DFT results

Ti-Ni-Co compound TiNiCo2 (P4/mmm), external pressure of 2.5 GPa by rMS-RPBEl → N(E) within ~0.2 eV of EF 0.557 states/eV per atom, mean carrier speed at the Fermi energy 3.022 10⁵ m/s, spin polarization around the Fermi energy -82.83 %, maximum atom-resolved spin moment 1.199 μ_B
hafnium tin selenide (HfSn4Se10) (P-3m1) by LDA → hole effective mass (harmonic mean over directions) 0.735 m₀